YUO4 [No. 70] was studied in r2SCAN, where its calculated E_gap equals 0.87 eV.
Li2Al2W3TeO16 [No. 3] was studied in r2SCAN, where its incompressibility equals 152 GPa.
Within r2SCAN+rVV10, CaBi2S4 [R-3m] is found to have a static permittivity εs in the screened Coulomb potential of a point charge of 28.4.
Pt4Ga3Ge4 [P63mc] was studied in LDA, where its magnetic moment per atom equals 0.00 μB per atom.
Within r2SCAN, Fe10Al [I4/mmm] is found to have a volume per atom of 11.9 Å3/atom.
Within HSE06, La3Bi5O8I4Br4 [No. 35] is found to have a calculated smallest direct band-gap energy Eg,dir of 3.12 eV.
Hg4CdTeS4 [No. 82] was studied in r2SCAN+rVV10, where its volume per atom equals 27.1 Å3/atom.
ZnAl2Te4 [Pmn21] was studied in r2SCAN, where its calculated smallest direct band-gap energy Eg,dir equals 1.95 eV.